Calculated properties

r²SCAN+rVV10 predicts that Li3PaI2Cl6 [C2/m] has a NN Pa–Cl separation of 2.56 Å, a NN Li–Cl separation of 2.72 Å and a NN Li–I separation of 2.74 Å. r²SCAN+U gives BaTi6O11 [Cmc21] an electron band mass of 2.70 m_e. DFT-r2SCAN predicts that the Ta-V-Ru compound Ta2VRu5 [Pbam] has an ε1 at 633 nm of 18 and a dielectric loss factor ε″ at 633 nm wavelength of 32. DFT-r2SCAN gives the Ta-Be compound TaBe12 [I4/mmm] an ε1 at 633 nm of 1.1 and a dielectric loss factor ε″ at 633 nm wavelength of 21. DFT-r2SCAN gives yttrium magnesium palladium germanide (Y2MgPd4Ge3) [P-4m2] a B0 of 115 GPa. DFT-r2SCAN gives the Sc-Cu-Al compound Sc2Cu5Al5 [Pmmm] a mean atoms-in-molecules (AIM) basin volume for Sc of 12.2 Å^3, a mean atoms-in-molecules (AIM) basin volume for Cu of 19.7 Å^3 and a mean atoms-in-molecules (AIM) basin volume for Al of 11.8 Å^3. DFT-r2SCAN predicts that SrSn(PO4)2 [C2/c] has a first-order pressure coefficient of the electronic gap of 59.3 meV/GPa, a calculated V(dE_g/dV) of -3.97 eV, a calculated change in the smallest direct energy gap per unit volumetric strain of -3.89 eV and an incompressibility K of 66.9 GPa. DFT-HSE06 predicts that La2HfSe5 [Pnma] has a calculated electronic band gap of 1.42 eV. r²SCAN+rVV10 gives rubidium silver chloride (Rb6AgCl8) [R-3] a calculated band gap in the semiconducting spin channel of 4.71 eV. r²SCAN+rVV10 gives praseodymium copper bromide (Pr4CuBr5) [C2/m] an interband contribution to ε2 at 0.5 eV of 27, an interband contribution to ε2 at 0.75 eV of 17, an interband contribution to ε2 at 1 eV of 7.5, an interband contribution to ε2 at 1.25 eV of 4.4, an interband contribution to ε2 at 1.5 eV of 3.7 and an interband contribution to ε2 at 2 eV of 3.2. DFT-r2SCAN predicts that calcium rhodium gallium silicide (CaRh2GaSi) [I4mm] has a per-atom electron population of the occupied Rh(4d) states of 8.5, a mean energy of the filled rhodium 4d states measured from the Fermi level of -2.82 eV, a per-atom electron population of the occupied Ga(4s) states of 1.3, a mean energy of the filled gallium 4s states measured from the Fermi level of -6.68 eV, a per-atom electron population of the occupied Ga(4p) states of 2.4 and a mean energy of the filled gallium 4p states measured from the Fermi level of -2.93 eV. DFT-r2SCAN gives barium calcium zinc germanide (BaCaZn2Ge2) [P-3m1] a Ca NQCC (absolute value) of 0.075 MHz, a highest nuclear quadrupole resonance frequency of calcium of 0.016 MHz, an EFG Vzz (Zn) of 10.8 ×10²¹ V/m², a (Vxx − Vyy)/Vzz at the Zn site of 0.00, a Zn NQCC (absolute value) of 31.9 MHz and a highest nuclear quadrupole resonance frequency of zinc of 9.57 MHz.